We ran r²SCAN on In2B3 (C2/m) and found that its E_form is 0.02 eV atom⁻¹.
We ran r2SCAN+U on Co2CsO4 (I-4) and found that its E_form is -1.17 eV atom⁻¹.
We ran G₀W₀@HSE06 on ZnCu2O4 (Fd-3m) (start: HSE06) and found that its HSE06+G0W0 band gap is 2.26 eV, its minimum direct quasiparticle gap within a single spin channel (G_0W_0, HSE06 starting point) is 2.74 eV, its spin splitting of the conduction band edge (HSE06+G0W0) is 2.82 eV and its VBM spin splitting (G0W0, HSE06 starting point) is 0.00 eV.
When V2IrO7 (P-1) is calculated with r2SCAN+rVV10, the mean atomic volume is 10.1 A^3/atom.
When Sc2Sr2O5 (Cmcm) is calculated with r²SCAN, the net magnetic moment μ is 0.00 Bohr magnetons per atom.
We ran r²SCAN on the (001) facet of Cr8InCd3AsSe3S12 (P1) (remark: may be polar) and found that its surface energy is 0.77 J m⁻².
We ran r²SCAN on the (100) facet of Ga8Fe4Sc (I4/mmm) and found that its surface energy is 1.08 J m⁻².
We ran r2SCAN+rVV10 on WSb2Se5 (P1) and found that its crystallographic density Dx is 6.35 g/cc, its formation energy ΔEcp relative to the most competing phases is 47 meV atom⁻¹ and its cohesive energy is 3.80 eV atom⁻¹.
When SnGe2O5 (P-3) is calculated with r2SCAN+rVV10, the mean atomic volume is 12.6 A^3/atom.
We ran r²SCAN on CuNbO3 (P2) (no spin) and found that its crystallographic density Dx is 5.00 g/cc and its cohesive energy is 5.92 eV atom⁻¹.
When ScInB2O6 (R-3) is calculated with evGW0, the calculated Eg is 7.11 eV.
When BiW (P-4m2) is calculated with r2SCAN+rVV10, the E_form is 0.06 eV atom⁻¹.
When VSe2 (Pa-3) is calculated with HSE, the calculated direct band gap is 1.67 eV.
When AlNa2IO6 (R3) is calculated with r2SCAN+rVV10, the calculated direct band gap is 3.70 eV.
We ran r2SCAN+U on CaTi2O4-type Fe3O4 and found that its magnetization allowing for noncollinear spins is 0.00 T and its net magnetic moment per magnetic atom with unconstrained spin directions is 0.00 Bohr magnetons.
We ran r²SCAN on Fe3Mn (Fm-3m) and found that its bulk modulus is 145 GPa.